Computed values

elementary step CH3CH(CH3)OH(ad) → CH3C(CH3)OH(ad) + H(ad) on acac-modified Ru(0001) (ligand density 2.5 nm⁻²), 1.59 nm² cell, acac: acetylacetonate / rev-vdW-DF2 (remark: the barrier may be too high, as the path starts above the reactants' lowest state) / C-H distance in the transition state (breaking bond) 1.54 Å / magnitude of the transition state's imaginary frequency (rigid slab) 965 cm-1 / net Bader charge on the adsorbate in the transition state -0.13 e / zero-point correction to the forward barrier -0.21 eV
loss of one H atom from adsorbed CH3CH2CH2 to the surface, forming CH3CHCH2* and H*, on Al-terminated Ni2Al3(10-11) / rev-vdW-DF2 / C-H distance in the transition state (breaking bond) 2.03 Å / magnitude of the transition state's imaginary frequency (rigid slab) 226 cm-1 / net Bader charge on the adsorbate in the transition state -0.84 e / zero-point correction to the forward barrier -0.15 eV
c-[CCHCHCHCH]* + O* → c-[CCCHCHCH]* + OH* on Ir(100) / rev-vdW-DF2 / C-H distance in the transition state (breaking bond) 1.51 Å / H-O distance in the transition state (forming bond) 1.14 Å / magnitude of the transition state's imaginary frequency (rigid slab) 857 cm-1 / net Bader charge on the adsorbate in the transition state -0.89 e / zero-point correction to the forward barrier -0.13 eV
reaction CHCHCCCHCHCC* + O* → CCHCCCHCHCC* + OH* on the Rh(100) surface / rev-vdW-DF2 / C-H distance in the transition state (breaking bond) 1.37 Å / H-O distance in the transition state (forming bond) 1.27 Å / magnitude of the transition state's imaginary frequency (rigid slab) 1548 cm-1 / net Bader charge on the adsorbate in the transition state -1.50 e / zero-point correction to the forward barrier -0.11 eV
reaction Cu(iPr-amd)* → Cu(CH3CH(CH2)NC(CH3)NCH(CH3)CH3)* + H* on Al-terminated θ-CuAl2(001) precovered with 16.4 H per nm², 1.83 nm² cell, iPr-amd: N,N'-diisopropylacetamidinate / rev-vdW-DF2 (remark: the surface itself rearranges; the layer rearranges into a higher form than its reference, and a lower one may exist; may include a further rebuilding of the surface) / C-H distance in the transition state (breaking bond) 1.60 Å / magnitude of the transition state's imaginary frequency (rigid slab) 1060 cm-1 / net Bader charge on the adsorbate in the transition state -1.19 e / zero-point correction to the forward barrier -0.17 eV
the reaction CH2CHCH* → CHCHCH* + H* on Ni-terminated δ-Ni2Si(100) (axes b < a < c) precovered with 15.3 Si per nm², 1.05 nm² cell / rev-vdW-DF2 / C-H distance in the transition state (breaking bond) 1.79 Å / magnitude of the transition state's imaginary frequency (rigid slab) 670 cm-1 / net Bader charge on the adsorbate in the transition state -1.86 e / zero-point correction to the forward barrier -0.19 eV
reaction Ru(C6H6)(chd)* → Ru(cyclo[CCHCHCHCHCH])(chd)* + H* on Al/Ru-terminated RuAl(110), chd: 1,3-cyclohexadiene / rev-vdW-DF2 / C-H distance in the transition state (breaking bond) 1.53 Å / magnitude of the transition state's imaginary frequency (rigid slab) 729 cm-1 / net Bader charge on the adsorbate in the transition state -0.24 e / zero-point correction to the forward barrier -0.19 eV
loss of one H atom from adsorbed CH3C(CH3)NC(CH3)NCH(CH2)CH2 to the surface, forming CH3C(CH2)NC(CH3)NCH(CH2)CH2* and H*, on Al-terminated NiAl(100) / rev-vdW-DF2 / C-H distance in the transition state (breaking bond) 1.45 Å / magnitude of the transition state's imaginary frequency (rigid slab) 961 cm-1 / net Bader charge on the adsorbate in the transition state -2.92 e / zero-point correction to the forward barrier -0.17 eV